First-principles data

We ran PET-OMAD-S+D3(BJ) (machine-learned potential) on γ-TeO2 in P212121 (+2.4% uniaxial strain along [100], other dimensions held) (remark: doubtful: it relaxed to a cell whose proportions differ from the given one's by over 8%) and found that its strain energy is 5.456 meV per atom and its applied uniaxial stress (σ > 0 for tension) is 4.565 GPa.

When Sr2SnS4 in Ama2 (+1% uniaxial strain along [100]) is calculated with PET-OMAD-S (machine-learned potential), the strain energy is 0.275 meV per atom and the applied uniaxial stress (σ > 0 for tension) is 0.345 GPa.

We ran PET-OMAD-S (machine-learned potential) on Ti3WSi8 in Amm2 (-1% uniaxial strain along [100]) and found that its strain energy is 0.750 meV per atom and its applied uniaxial stress (σ > 0 for tension) is -1.751 GPa.

When Bi5SbSe4Te5 in Cm (+2.4% biaxial strain in the (001) plane, other dimensions held) is calculated with GFN1-xTB (tight binding), the strain energy is 9.172 meV per atom and the mean in-plane stress (negative in compression) is 2.011 GPa.

When W2Mo2Se5Te3 in P3m1 (-3% uniaxial strain along [11-20]) is calculated with rev-vdW-DF2, the strain energy is 10.73 meV per atom and the applied uniaxial stress (σ > 0 for tension) is -5.266 GPa.

We ran SevenNet-0 (machine-learned potential) on In8P3As2Sb3 in Pm (+3% biaxial strain in the (100) plane, other dimensions held) and found that its strain energy is 14.78 meV per atom and its mean in-plane stress (negative in compression) is 2.405 GPa.

We ran GGA-PBE on Pb2TiSnO6 in Fm-3m (+3% uniaxial strain along [001]) and found that its strain energy is 6.551 meV per atom and its applied uniaxial stress (σ > 0 for tension) is 5.162 GPa.

We ran SevenNet-0 (machine-learned potential) on SiSn in Cm (+1.5% uniaxial strain along [010], other dimensions held) and found that its strain energy is 1.194 meV per atom and its applied uniaxial stress (σ > 0 for tension) is 0.931 GPa.

We ran GGA-PBEsol on chalcopyrite CuGaSe2 in I-42d (+3% uniaxial strain along [110]) and found that its strain energy is 4.799 meV per atom and its applied uniaxial stress (σ > 0 for tension) is 2.405 GPa.

We ran GGA-PBEsol on MgZnAl4O8 in F-43m (+2.4% biaxial strain in the (001) plane) and found that its strain energy is 8.512 meV per atom and its mean in-plane stress (negative in compression) is 5.881 GPa.

When Li2PtC2 in P-3m1 (+0.5% uniaxial strain along [11-20]) is calculated with r²SCAN, the strain energy is 0.006 meV per atom and the applied uniaxial stress (σ > 0 for tension) is -0.073 GPa.

We ran CHGNet 0.3.0 (machine-learned potential) on Cu in Fm-3m (+0.8% biaxial strain in the (001) plane) and found that its strain energy is 0.369 meV per atom and its mean in-plane stress (negative in compression) is 0.599 GPa.

We ran SevenNet-l3i5 (machine-learned potential) on Ta2Nb2CN3 in P-6m2 (-0.8% biaxial strain in the (0001) plane) and found that its strain energy is 1.668 meV per atom and its mean in-plane stress (negative in compression) is -3.115 GPa.

We ran SevenNet-l3i5 (machine-learned potential) on MgCdZnO3 in P-3m1 (-2% biaxial strain in the (11-20) plane) and found that its strain energy is 6.980 meV per atom and its mean in-plane stress (negative in compression) is -5.117 GPa.

We ran GGA-PBEsol on ZrGe3O8 in C222 (-3% biaxial strain in the (100) plane, other dimensions held) and found that its strain energy is 27.45 meV per atom and its mean in-plane stress (negative in compression) is -13.01 GPa.

When TiNiAl in Amm2 (+1% uniaxial strain along [010]) is calculated with MEAM (force field), the strain energy is 0.602 meV per atom and the applied uniaxial stress (σ > 0 for tension) is 1.348 GPa.